Calculated properties

CuPt5Mg4 (#123) / SOGGA (remark: doubtful) / electronic density of states near the Fermi level (within about 0.4 eV) 0.280 states/eV per atom
RhPdZnGa (P4mm) / vdW-DF2 / electronic density of states near the Fermi level (within about 0.4 eV) 0.358 states/eV per atom
RhIr6Mo (#187), neutral antisite Rh on the Ir sublattice (Rh_Ir) (site 1 of 2), supercell of 24 atoms / r2SCAN+D3(BJ)-ATM / electronic density of states near the Fermi level (within about 0.4 eV) 0.963 states/eV per atom
WNb2HfN4 (#187) / HSE12s / electronic density of states near the Fermi level (within about 0.4 eV) 0.308 states/eV per atom
NbWV2S8 (P3m1), Ta substituting for Nb, 1 in 4 / r2SCAN+D3(BJ) / electronic density of states near the Fermi level (within about 0.4 eV) 0.255 states/eV per atom / spin polarization ratio near the Fermi energy -39.42 % / net magnetic moment of the simulation cell (spin only) 10.73 μB / largest local spin magnetic moment μ_spin 0.976 μB
NiPo (P63/mmc) / HSE06 hybrid DFT / electronic density of states near the Fermi level (within about 0.4 eV) 0.420 states/eV per atom
ZnNb4C2P (#38) / vdW-DF3-opt1 / electronic density of states near the Fermi level (within about 0.4 eV) 0.341 states/eV per atom
Al5Mo (#182), Ti atom occupying a Mo lattice site (Ti_Mo), substitution level 1/6 / BEEF-vdW / electronic density of states near the Fermi level (within about 0.4 eV) 0.288 states/eV per atom
Ti3Se4 (P63/m) / r2SCAN+rVV10 / electronic density of states near the Fermi level (within about 0.4 eV) 0.577 states/eV per atom
Rh5AgSe8 (#216), Te atom occupying a Se lattice site (Te_Se) (next to 4 Rh), 3.12% Te doping / r2SCAN meta-GGA / electronic density of states near the Fermi level (within about 0.4 eV) 0.506 states/eV per atom
GeSi7C7Sn (Cm), neutral Si vacancy (site 4 of 7), 48-atom cell / r2SCAN meta-GGA / electronic density of states near the Fermi level (within about 0.4 eV) 0.104 states/eV per atom
AlInLa (#62) / HISS / electronic density of states near the Fermi level (within about 0.4 eV) 0.540 states/eV per atom